compound & space group & method & result \\
\hline
Au$_{4}$Hg$_{2}$MgPr$_{2}$ & No. 166 & r2SCAN & density 12.08 g/cm³; states at Fermi level 0.59 per eV per atom \\
MgNa$_{2}$O$_{4}$Pb & No. 10 & r2SCAN & density 5.88 g/cm³; energy above competing phases 32 meV/atom; cohesive energy 4.09 eV/atom \\
BBeTi & No. 187 & r2SCAN+rVV10 & density 3.87 g/cm³; energy above competing phases 102 meV/atom; cohesive energy 5.62 eV/atom; states at Fermi level 0.34 per eV per atom \\
N$_{2}$Sr & No. 139 & rev-vdW-DF2 & density 4.26 g/cm³; energy above competing phases 8 meV/atom; states at Fermi level 0.50 per eV per atom \\